Calculated properties

Task: estimate the r2SCAN result for manganese on a lattice site (Mn_Si) in silicon (neutral charge state, spin magnetic moment 3 μ_B) (remark: rough, as its electronic state depends on the k-points).
Answer: Mn off-centering distance d_off 0.07 Å

Q: What does r2SCAN give for Mn on C's site in 3C-SiC (charge +2, 3 unpaired electrons, Mn relaxed off the site, like an interstitial beside a vacancy)?
A: The Mn off-centering distance d_off is 1.45 Å.